With r2SCAN+rVV10, we obtain for GaN(0001) with every outermost Ga singly capped (NH2:NH3 = 3:1), after adsorptive uptake of 7.6 HF nm⁻² (1.05 nm² surface cell) (remark: from a provisional projection; the polar slab has an unscreened field) a mean H-N ICOHP (added H bonded to 1 N) of -8.58 eV and a mean H-N bond order ICOBI (added H bonded to 1 N) of 0.83.